First-principles data

| crystal | space group | system | theory | remark | result |
|---|---|---|---|---|---|
| surface reaction Mo(NH₃)P(ads) → Mo(NH₃)(ads) + P(ads) on the Mo/N-terminated (001) plane of β-Mo₂N | - | - | harmonic transition-state theory on optB88-vdW//rev-vdW-DF2 | the same calculation in rev-vdW-DF2 missed its lab check on barriers; an earlier saddle may be higher; no saddle was found on the path | log10 of the forward rate constant in s⁻¹ (200 °C) 9.5; log10 of the forward rate constant in s⁻¹ (300 °C) 10.4; log10 of the forward rate constant in s⁻¹ (400 °C) 11.0; log10 of the backward rate constant in s⁻¹ (300 °C, per site at unit coverages) 10.6 |
| GaAs(100)-(2×2), ending in As-S pairs | - | recoil ejection of AsS from the surface, kick along the outward normal to the group AsS as a whole with ligands that it shared with its neighbours, which has 2 As-Ga and 2 S-Ga bonds to the surface and whose As is outermost, 1.28 nm² cell at 0 K, one trajectory after a recoil of 7.787 eV | r²SCAN molecular dynamics | - | force pulling the AsS back (at 15.08 fs) 3.87 eV/Å; force pulling the AsS back (at 31.75 fs) 4.44 eV/Å; force pulling the AsS back (at 52.81 fs) 2.91 eV/Å; force pulling the AsS back (at 78.18 fs) 1.17 eV/Å; force pulling the AsS back (at 112.15 fs) 0.75 eV/Å; force pulling the AsS back (at 150.37 fs) 0.25 eV/Å |
| metal-insulator-metal stack of monoclinic (010) HfO₂ with (001) TiN electrodes and an additional oxygen dose of 7.5 × 10¹⁴ atoms/cm² | - | Hf atom (bonded to 5 O at 2.03 to 2.27 Å and 1 N at 2.05 Å; bonded to the added N; 3.0 Å into the monoclinic HfO2(010) from the electrode's outer plane) at N on O's site (1.5 Å into the monoclinic HfO2(010) from the electrode's outer plane) in a stack | r2SCAN | one small model of the interface; includes a wider rearrangement of the stack | Bader charge of Hf (ground state) 2.67 e; gain of electrons on the atom with a core hole (in the bands within about 1 eV of the Fermi level) 0.12 |
| pristine Al(111) | - | Cl atom (bonded to Al of the surface) of the adsorbed product of the step SiCl4 → SiCl3* + Cl*, adsorbed at a surface density of 0.91 × 10¹⁴ per cm² | r²SCAN ΔSCF on r²SCAN+rVV10 geometries | not checked against measurements; the product may have lower forms | core-level Cl 2p3/2 binding-energy shift (relative to Cl bonded to Si in gaseous SiCl4, after adding the adsorbate-free surface's work function) -4.64 eV; initial-state part of the Cl 2p3/2 shift (relative to Cl bonded to Si in gaseous SiCl4, after adding the adsorbate-free surface's work function) -2.00 eV; final-state (screening) part of the Cl 2p3/2 shift (relative to Cl bonded to Si in gaseous SiCl4, after adding the adsorbate-free surface's work function) -2.64 eV |
| wurtzite AlN | P63mc | C on N's site next to Hf on Al's site, in its lowest form at each charge | DD-r²SCAN | not checked against measurements | transition level above valence band (0/-1) 6.12 eV; pressure coefficient of the transition level's height above the valence band (0/-1) 15 meV/GPa; pressure coefficient of the transition level's depth below the conduction band (0/-1) 29 meV/GPa |
| amorphous multicomponent oxide with In, Ga and Zn cations in a mole ratio of 2:1:3 | - | O atom (bonded to 4 In; 3.87 Å from the defect) at an O vacancy holding one H (charge -1; as H on metal; the missing O was bonded to 3 In and 1 Zn; nearest metals In at 2.0 Å, Zn at 2.4 Å, In at 2.4 Å, In at 2.5 Å and Zn at 2.9 Å) | r2SCAN | not checked against measurements; a learned potential made the glass; metals trap two of the electrons, and in HSE06 such forms are almost never as stable as charge +1; includes a lasting rearrangement of the glass; without the cell's charged background, about 0.2 eV higher per unit of positive charge; with the core hole its sign may differ | initial-state O 1s binding-energy shift (relative to its element's mean in the defect-free film) 0.17 eV; initial-state O 1s binding-energy shift (relative to the same atom without the defect) 0.11 eV |
| transition state of the gas-phase abstraction Cu(P(CH3)3)(acac) + H → Cu(CH3C(O)CHC(CH2)O)(P(CH3)3) + H2 | - | doublet path; acac: acetylacetonate | ωB97X-D3(BJ) | - | C-H distance (breaking bond) 1.32 Å; C-H Mayer bond order (breaking bond) 0.51; H-H distance (forming bond) 0.96 Å; H-H Mayer bond order (forming bond) 0.48 |
| amorphous Ga-Zn mixed oxide with a molar Ga-to-Zn ratio of 1:1 | - | O atom (bonded to 2 Ga and 1 Zn; 3.61 Å from the defect) at interstitial H (charge +1; as a hydroxyl; nearest metals Ga at 2.3 Å, Zn at 2.4 Å, Zn at 2.5 Å, Ga at 2.7 Å and Ga at 2.8 Å) | HSE06 on r²SCAN geometries | such values missed their lab check; a learned potential made the glass | quadrupole coupling C_Q of ¹⁷O 4.70 MHz |
| amorphous Ga-Zn mixed oxide with a molar Ga-to-Zn ratio of 1:2 | - | O atom (neighbours Ga at 1.83 Å (which has 4 O), Zn at 2.03 Å (4 O), Zn at 2.03 Å (4 O), Zn at 2.11 Å (5 O)), defect-free, melt-quenched sample 3 | LAK ΔSCF on r²SCAN geometries | not checked against measurements; a learned potential made the glass | core-level O 1s binding-energy shift (relative to its element's mean in the defect-free film) 0.22 eV |
| Ru | P63/mmc | Os on Ru's site at the basal ⟨a⟩ edge dislocation, Burgers vector 1/3⟨11-20⟩, line along ⟨1-100⟩, glide plane (0001), one defect per 9.3 Å of line | r²SCAN on PBEsol geometries | this method missed its lab check in other metals | binding energy to the dislocation (positive if they attract) 0.05 eV |
| amorphous In-Ga oxide (In:Ga = 1:2) | - | O atom (bonded to 3 Ga; 1.90 Å from the defect) at an O vacancy holding one H (charge -1; as H on metal; the missing O was bonded to 1 In and 3 Ga; nearest metals Ga at 1.7 Å, Ga at 1.9 Å, Ga at 2.2 Å, In at 2.5 Å and Ga at 3.4 Å) | HSE06 on r²SCAN geometries | such values missed their lab check; a learned potential made the glass; it may ionize in a larger cell; metals trap two of the electrons, and in HSE06 such forms are almost never as stable as charge +1 | quadrupole coupling C_Q of ¹⁷O 5.89 MHz |
| cubic Cu₂O (copper oxide) | Pn3̄m | v_O-N_O associate, charge 0, Cs but nearly C2v symmetry, local vibrational mode: the 3rd highest of 3 | r2SCAN | its lab check passed, but had no case like this; a nearby empty level may soften the modes too much; may lie within the host's longitudinal optical band | harmonic wavenumber 681 cm-1; harmonic wavenumber (¹⁵N in place of ¹⁴N at the defect's N) 665 cm-1 |
| the aqueous reaction Si(OH)2(OSiH3)(C(CH3)3) + H3PO4 → Si(OH)2(C(CH3)3)(OP(O)(OH)2) + SiH3(OH) | - | undissociated molecules at 1 mol/L in pure water, no explicit solvent | PBE0-D3(BJ)/SMD//B3LYP-D4 | checked against only a few measurements | Gibbs energy of reaction at 25 °C 5.6 kJ/mol |
| clean Rh(111) surface after uptake of 16.1 O atoms/nm² | - | removal of one surface atom as Rh(g), A = 0.75 nm² per surface cell | r²SCAN+rVV10 | not checked against measurements; an upper bound; its electronic state is in doubt; r2SCAN+rVV10's magnetism here may be an artefact | removal energy (at the easiest site found, with any ligands taken from the surface) 7.33 eV |
| polar orthorhombic (Pca21) HfO₂ with Y on 3.12% of the cation sites and F on 1.56% of the anion sites | - | stress-free, one Hf₃₁YO₆₃F SQS, monodomain, 1 = long axis, 3 = polarization direction with fluorite as the nonpolar reference | LDA | not checked against measurements | elastic constant C44 95 GPa; elastic constant C55 99 GPa; elastic constant C66 140 GPa |
| polar orthorhombic (Pca21) HfO2 with Sc on 6.25% of the cation sites and compensating vacancies on 1.56% of the O sites | - | (111) film at 0% biaxial strain, one quasi-random Hf30Sc2O63 cell, uniform polarization reversal with oxygen crossing the cation planes, through Pbcm | r²SCAN+rVV10 | - | volume per cation site (at the transition state) 32.63 Å³; calculated band gap (at the transition state) 3.83 eV |
| α-cristobalite SiO2(101) with 4.9 single silanols per nm² | - | reaction O-TiBr3* + H2O → O-TiBr2(OH)* + HBr (co-reactant's ligand exchange; following O-H* + TiBr4 → O-TiBr3* + HBr; the grafted Ti is bonded to one O of the surface), 1.63 nm² cell | HSE06-D3(BJ)//r²SCAN+rVV10 with a ωB97M-V cluster correction | r2SCAN+rVV10 missed its lab check on barriers | activation barrier (from the adsorbed state) 1.09 eV; transition-state energy (relative to the separated reactants) 0.05 eV; reverse barrier (from the adsorbed products) 0.42 eV; overall barrier (largest rise from any state to a later one, desorption included) 1.09 eV |
| cubic NiSi₂ (nickel silicide) | Fm3̄m | vacancy-mediated migration of rhodium, substitutional on the Ni site, paired with V_Ni | r2SCAN | - | Bader charge of Rh (at the transition state) -0.87 e; magnetic moment of Rh (at the transition state) 0 μB; relaxation volume (at the transition state) 4.6 Å³; shortest Rh-Si distance (at the transition state) 2.33 Å; shortest Rh-Ni distance (at the transition state) 2.73 Å |
| diamond-cubic Ge | Fd3̄m | N_Ge-In_Ge associate, lowest-energy configuration for each charge state | DD-r²SCAN | - | relaxation volume (charge 0) -15.4 Å³; slope of the formation energy with tensile biaxial strain in the (001) plane (charge 0) 92 meV/%; slope of the formation energy with tensile strain under uniaxial stress along [110] (charge 0, minimum over orientations) 41 meV/%; slope of the formation energy with tensile strain under uniaxial stress along [110] (charge 0, maximum over orientations) 49 meV/% |
| gaseous CdCl | - | name: cadmium monochloride | binary-encounter-Bethe (BEB) theory on G0W0 levels//ωB97X-D3(BJ) | not checked against measurements | total electron-impact ionization cross section at 70 eV 8.58 Å²; total electron-impact ionization cross section at 100 eV 8.28 Å²; total electron-impact ionization cross section at 200 eV 6.64 Å²; total electron-impact ionization cross section at 500 eV 4.01 Å²; total electron-impact ionization cross section at 1000 eV 2.47 Å² |
| amorphous In-Ga mixed oxide with a molar In-to-Ga ratio of 2:1 | - | O atom (bonded to 1 In and 2 Ga; 3.04 Å from the defect) at an O vacancy holding one H (charge -1; as H on metal; the missing O was bonded to 1 In and 2 Ga; nearest metals Ga at 1.8 Å, Ga at 2.0 Å, In at 2.4 Å, Ga at 2.8 Å and In at 3.1 Å) | r2SCAN | such values missed their lab check; a learned potential made the glass; it may ionize in a larger cell; metals trap two of the electrons, and in HSE06 such forms are almost never as stable as charge +1 | quadrupole coupling C_Q of ¹⁷O 5.15 MHz; field-gradient asymmetry η 0.54 |
| orthorhombic HfO₂ (hafnium oxide) | Pca2₁ | N_O-N_O associate, charge +1, at a 3-fold site of O, C1 symmetry, local vibrational mode: the only one, mainly a stretch of N-N | r2SCAN | its lab check passed, but had no case like this | harmonic wavenumber 1084 cm-1; harmonic wavenumber (¹⁵N in place of ¹⁴N at both of the defect's N) 1048 cm-1 |
| Si(001) with an overlayer of Si₄O₅N₂ | - | O atom (bonded to 2 Si at 1.61 to 1.68 Å with an angle of 119°; 3.2 Å from the defect's centre; 0.6 Å into the Si from the interface) at a Si dangling bond (backed by three Si, a model of the Pb1 centre) with P in place of the Si (charge 0; 0.9 Å into the Si from the interface) in a stack | r²SCAN ΔSCF on HSE06 geometries | atoms' shifts narrowly missed their lab check; one small model of the interface; includes this model's interface dipole | core-level O 1s binding-energy shift (relative to the mean line inside the amorphous Si4O5N2 without the defect) -1.33 eV |
| monoclinic ZrO₂ | - | Sr_Zr, charge -1, spin 1/2, about C1 symmetry, nucleus: Zr with 7 O at 2.03 to 2.32 Å, 3.92 Å from the atom with the most spin | PBEsol on HSE06 geometries | this charge is never the stable one; the isotropic part lacks core polarization | axial ⁹¹Zr hyperfine coupling b (A∥ = a + 2b) -4.47 MHz |
| orthorhombic TiSi (titanium silicide) | Pnma | isolated 2.93 nm thick (100) slab, 36 atomic layers, Ti termination top and bottom, bulk-truncated d12(Ti–Si) = 0.86 Å, 300 K, I ∥ [010], site-projected within atomic spheres | r2SCAN | - | share of the ballistic conductance carried by surface states (over 75% of their weight within 5 Å of the surface) 2 % |
| aqueous cleavage of the Si-O bond of Si(OH)3-OC(O)CH3 (a cluster model of deposited SiO2) by water | - | associative route in pure H₂O, 3 explicit waters in addition to the reactants | PBE0-D3(BJ)/SMD//B3LYP-D4 | this method missed its lab check | Gibbs energy of the reactant complex relative to the separated reactants (25 °C) 3.3 kJ/mol; Gibbs energy of the first transition state relative to the separated reactants (Si-O forms, 25 °C) 37.8 kJ/mol; Gibbs energy of the intermediate relative to the separated reactants (adduct, 25 °C) 24.8 kJ/mol; Gibbs energy of the product complex relative to the separated reactants (25 °C) -14.8 kJ/mol |
| gas-phase dissociative ionization e⁻ + NiF(iPr-amd) → Ni(iPr-amd) + F⁺ + 2 e⁻ | - | iPr-amd: N,N'-diisopropylacetamidinato | ωB97M-V//ωB97X-D3(BJ) | not checked against measurements | thermochemical threshold energy at 0 K 22.46 eV |
| polar orthorhombic HfO₂ (Pca2₁) with C on 3.12% of anion sites, charge-compensated by vacancies on 3.12% of O sites | - | no external stress, supercell composition Hf₃₂C₂O₆₀ | r2SCAN | not checked against measurements | Hill bulk modulus 220 GPa; Hill shear modulus 109 GPa |
| the reaction IrF6* → IrF5* + F* on Al/Ir-terminated IrAl(110) precovered with 6.8 CH3 per nm² | - | 1.02 nm² cell | harmonic transition-state theory on rev-vdW-DF2 | this method missed its lab check on clean surfaces' barriers; the saddle has no imaginary mode on a rigid slab; any barrier to entering the layer is left out; may be too fast, as any rise to the separated fragments isn't counted | log10 of the reaction probability per collision from the gas (300 °C, if the layer doesn't block it) 0.0 |
| water attack on the Si-O bond of Si(C₆H₅)(OH)₂-OSiH₃ that cleaves it with H₃PO₄ assistance, in aqueous solution (cluster model of a low-k dielectric or silane monolayer) | - | 3 additional explicit water molecules, 1 M etchant, associative mechanism | LC-ωPBE-D3(BJ)/SMD//B3LYP-D4 | this method missed its lab check | Gibbs energy of the reactant complex relative to the separated reactants (25 °C) 22.2 kJ/mol; Gibbs energy of the first transition state relative to the separated reactants (Si-O forms, 25 °C) 72.4 kJ/mol; Gibbs energy of the first intermediate relative to the separated reactants (adduct, 25 °C) 61.3 kJ/mol; Gibbs energy of the second intermediate relative to the separated reactants (adduct, 25 °C) 80.5 kJ/mol; Gibbs energy of the product complex relative to the separated reactants (25 °C) 34.3 kJ/mol |
| cubic Si | Fd3̄m | Hf interstitial at the 90° Shockley partial dislocation, Burgers vector 1/6⟨112⟩, line along ⟨110⟩, glide plane (111), core structure: glide set, with the double-period reconstruction, one defect per 15.4 Å of line | HSE06 on r²SCAN geometries | not checked against measurements | transition level above the bulk valence band (+1/0, in the bulk) 0.95 eV; transition level above the bulk valence band (0/-1, in the bulk) 1.10 eV |
| amorphous Ga2O3 | - | reaction Ga-O + H2 → Ga-H + H-O of one molecule with one Ga-O bond, at one 1.78 Å bond picked for a low transition state and for a low product, with the attacked Ga bonded to 4 O, and the leaving O to 2 Ga at an angle of 140° to the bond | rev-vdW-DF2 on r²SCAN+rVV10 geometries | not checked against measurements; a learned potential made the glass; the search is unsure in glasses with a metal | energy of the molecule beside the bond before it reacts (relative to the free gas and the empty glass) 0.36 eV |